Compound  Theory  Shortest distance across [Å]  Interface dipole [eV]
CoAl2O4(110) covered by Pt(110), fit 2  r²SCAN+rVV10  2.06  0.0793
AgCu2PS4(010) covered by Cu(100)  r²SCAN+rVV10  2.25  0.0577
Im-3m Nb(100) on Fm-3m BaTe(100)  r²SCAN+rVV10  2.93  0.953
Si(100) covered by PrOI(001), fit 2  r²SCAN+rVV10  3.29  -0.483
BeO2H2(001) covered by YPt3(100)  r²SCAN+rVV10  2.14  0.479
PrSF(001) covered by Co2Al9(001)  r²SCAN+rVV10  2.33  -0.141
Fm-3m ScSb(100) on I4/mmm Ca4P2O(001)  r²SCAN+rVV10  2.62  1.19
RbErS2(0001) covered by Ti5Si4(100)  r²SCAN+rVV10  3.51  2.52
P-3m1 Ta2C(0001) on C2/c GdNbO4(010)  r²SCAN+rVV10  2.04  1.01
hexagonal MoTe2(0001) covered by Ag(110), fit 2  r²SCAN+rVV10  2.76  0.0692
Pnma NiGe(011) on Pmc21 InGaN2(110) [wurtzite (10-10)]  r²SCAN+rVV10  1.90  0.526
cubic La2O3(110) covered by YPd3(110)  r²SCAN+rVV10  2.20  2.01